Compound & Symmetry & Case & Method & Remark & ¹¹⁹Sn isotropic hyperfine parameter [MHz] & ¹¹⁹Sn dipolar hyperfine coupling T (A∥ = a$_{iso}$ + 2T) [MHz] \\
\hline
rutile stannic oxide & P4$_{2}$/mnm, tetragonal & F substituting for O neighboring Ga substituting for Sn, charge +1, spin 1/2, about Cs symmetry, nucleus: Sn with 6 O at 2.05 to 2.10 Å, 4.71 Å from the atom with the most spin, mean of 2 alike & r2SCAN on HSE06 geometries & the isotropic part lacks core polarization & 36.4 & -0.93 \\